Calculated properties

At the HSE06+SOC level, Ca3Si2P4 [P21/c, no. 14] shows a undoped conductivity over relaxation time (900 K) of 0.00062 ×10¹⁸ per Ω m s.